Q: What does HISS give for H in an interstitial position adjacent to H in an interstitial position (H_i–H_i) in monoclinic hafnium dioxide [#14] (N↑ − N↓ equivalent to 1 μB at q = -1 and 0 μB at q = -2, higher-lying local minimum at q = -1) (remark: one charge is never the lowest (negative U); it has rearranged away from the named sites; the pair isn't bound at some charges; the host also self-traps holes; such barriers missed their lab check, and real ones can be far lower)?
A: The ΔEb for h⁺ capture (Marcus), initial charge state -2 is 0.26 eV.

Task: estimate the DD-r2SCAN result for Ni at a substitutional site (Ni_Si) in diamond cubic silicon (net magnetization 0 μB (q = 0), 1 μB (q = -1)) (remark: the spin is unsure; the carrier changes its orbital on the way; such barriers missed their lab check, and real ones can be far lower).
Answer: Eb (Marcus), electron capture, q = 0 0.30 eV